{"compound": "Ge2LaNbO8", "space_group": "I-4m2", "method": "DFT-HSE06", "calculated band gap [eV]": 3.97}
{"compound": "AsCuGeP", "space_group": "R3m", "method": "DFT (LDA)", "calculated band gap [eV]": 0.00}